Calculated properties

We ran DFT-r2SCAN on an In atom (bonded to 6 O; 2.38 Å from the defect) at interstitial H (charge -1; as a hydroxyl; nearest metals In at 2.4 Å, In at 2.5 Å, Ga at 2.8 Å, In at 2.9 Å and In at 3.0 Å) in amorphous oxide of In and Ga in the atomic ratio 1:1 (remark: not checked against measurements; a learned potential made the glass; it may ionize in a larger cell; metals trap two of the electrons, and in HSE06 such forms are almost never as stable as charge +1; includes a lasting rearrangement of the glass; without the cell's charged background, about 0.2 eV higher per unit of positive charge; with the core hole its sign may differ) and found that its initial-state In 1s binding energy relative to the average for indium in the defect-free film is 0.01 eV and its initial-state In 1s core-level binding energy shift relative to the same atom in the defect-free structure is 0.07 eV.
When an In atom (bonded to 5 O and 1 H; to 5 O without the defect; 1.90 Å from the defect) at interstitial H (charge -1; as H on metal; nearest metals Zn at 1.8 Å, In at 1.9 Å, Zn at 2.7 Å, Ga at 2.7 Å and In at 2.8 Å) in InGaZnO4 (amorphous, low density, 5.24 g/cm³) is calculated with DFT-r2SCAN (remark: not checked against measurements; a learned potential made the glass; usually not the lowest form at this charge; includes a lasting rearrangement of the glass; without the cell's charged background, about 0.2 eV higher per unit of positive charge; with the core hole its sign may differ), the initial-state In 1s binding energy relative to the average for indium in the defect-free film is -0.34 eV and the initial-state In 1s core-level binding energy shift relative to the same atom in the defect-free structure is -0.18 eV.
We ran DFT-r2SCAN on an In atom (neighbours O at 2.06, 2.07, 2.10, 2.18, 2.29 and 2.54 Å; nearest metal Zn at 3.07 Å) in amorphous In-Ga-Zn-O (In:Ga:Zn = 4:1:1) (defect-free, melt-quenched sample 1) (remark: not checked against measurements; a learned potential made the glass) and found that its initial-state In 1s binding energy relative to the average for indium in the defect-free film is -0.10 eV.
We ran DFT-r2SCAN on an In atom (neighbours O at 2.08, 2.09, 2.10, 2.11 and 2.15 Å; nearest metal Ga at 2.95 Å) in amorphous In-Ga-Zn-O (In:Ga:Zn = 2:1:2) (defect-free, melt-quenched sample 1) (remark: not checked against measurements; a learned potential made the glass) and found that its initial-state In 1s binding energy relative to the average for indium in the defect-free film is -0.46 eV.